Simulation summary

| compound | case | functional | remark | result |
|---|---|---|---|---|
| hydroxylated anatase TiO2(001) surface (4.7 terminal OH/nm²) | surface Ti atom (bonded to 6 O; 1.4 Å below the adsorbate-free surface's top heavy atom; one of 2 alike) beside intact adsorbed HfF4, coverage 0.78 per nm² | r2SCAN on r2SCAN+rVV10 geometries | the real surface's full reconstruction is left out | ground-state Bader charge of Ti 2.34 e; Bader charge on Ti in the core-hole state, including the charge of the hole 2.14 e; spread of the Ti 2p3/2 initial-state shifts across like atoms (highest minus lowest) 0.18 eV |
| clean C54-TiSi2(001) slab | surface Ti atom (bonded to 8 Si, and to Cl and Mo of the adsorbate; level with the adsorbate-free surface's top heavy atom; one of 2 alike) beside reacted MoCl5 (split into Cl3Mo (on Si and Ti) and 2 × Cl (on Ti)), coverage 0.64 per nm² | r2SCAN on r2SCAN+rVV10 geometries | the thin slab distorts; the surface is metastable, as it has a lower form; may be in another magnetic state; other products may be lower | ground-state Bader charge of Ti 1.36 e; ground-state μ_spin(Ti) -0.07 μB |